Ca2SnGeTe4 [P2/m] was studied in HSE, where its average of the 6 shortest interatomic distances from the Te site equals 3.154 Å.
Within GGA-PBEsol, CaGeTe2 [#6] is found to have an average of the 6 shortest interatomic distances from the Te site of 3.093 Å.